Computed values

| formula | symmetry | case | theory | remark | result | experimental value |
|---|---|---|---|---|---|---|
| t-zirconium(IV) oxide | - | substitutional Pt on the Zr site, 1 in every 16 substituted | PBEsol | - | theoretical widest DOS gap near the Fermi level E_F 2.303 eV; theoretical highest occupied to lowest unoccupied eigenvalue gap 2.303 eV | undoped ZrO2 (tetragonal, P42/nmc): band gap = 5.8 eV |
| Ba2Pd6GaAs | R-3m | - | vdW-DF3-opt2 | - | density of electronic states g(E) within roughly 0.2 eV on either side of the Fermi level 0.327 states/eV per atom | - |
| Pb2CdTe3 | Immm | - | PET-MAD-S 1.6 (machine-learned potential) | - | mean atomic volume 32.7 Å³/atom | - |
| CaLaPd2As2 | P-3m1 | - | r2SCAN | - | density of electronic states g(E) within roughly 0.4 eV on either side of the Fermi level 0.314 states/eV per atom | - |
| HfTa2Nb3C6 | P3m1 | P substituting for C (site 5 of 6), 1 in 24 | HSE06 | doubtful: it includes the strain energy of another functional's geometry | substitution energy 1.29 eV | - |
| TiCo2Al2 | I4/mmm | neutral vacancy on the Al sublattice, 25-atom host supercell | r2SCAN | doubtful | net spin magnetisation per cell 21.37 μ_B | - |
| ordered InP0.375As0.625 | Cm | substitutional Hg on the In site (site 6 of 6), 1 in every 16 substituted | PBEsol | - | theoretical highest occupied to lowest unoccupied eigenvalue gap 0.000 eV | - |
| Ta2Cr | I4/mmm | substitutional Sb on the Cr site, 1 in every 9 substituted | HSE06 | - | density of electronic states g(E) within roughly 0.4 eV on either side of the Fermi level 0.522 states/eV per atom | - |
| SnPb7S2Se4Te2 | I4/mmm | - | r²SCAN+SOC | doubtful: it includes the strain energy of another functional's geometry | alloy formation enthalpy from the P4/mmm parent compounds Sn4SSe2Te and Pb4SSe2Te 6.464 meV/atom | - |
| ordered Hf0.5Zr0.5Ag | - | film, in (110) orientation,, thickness of about 7 Å, with substitution of the outermost Zr by Nb | PBEsol+DMFT | - | maximum long-time d-shell magnetic moment in the paramagnetic phase 0.518 μ_B; instantaneous d-shell moment (maximum over sites) 1.863 μ_B; quasiparticle mass enhancement 1.212 | - |
| Ti2Au2AlTl | P-4m2 | - | PET-OMat-S+D3(BJ) (machine-learned potential) | - | B_0 116 GPa | - |
| Hf2FeIn | P4/mmm | - | HISS | - | theoretical band gap E_g 0.00 eV | - |